First-principles data

According to PBEsol, Sr2SnO4 (P42/ncm) (+1% uniaxial strain along [001]) has a median of the optical transition energies of 8.377 eV, a strain energy of 0.630 meV per atom and a longitudinal stress in uniaxial tension (+) or compression (−) of 1.482 GPa.
According to TASK, BeZn5S4Te2 (R3) has a median of the optical transition energies of 7.003 eV.
At the r2SCAN level, NaZrPO₅ (C2/c) (+1.2% (001) biaxial strain) shows a median of the optical transition energies of 10.44 eV, a strain energy of 1.659 meV per atom and a direction-averaged in-plane stress σ_ip (positive for tension) of 1.962 GPa.
At the r2SCAN level, Pb2Zn2SeTe3 (P-4m2) (on the lattice of Cd2Zn2SeTe3) shows a median of the optical transition energies of 3.723 eV.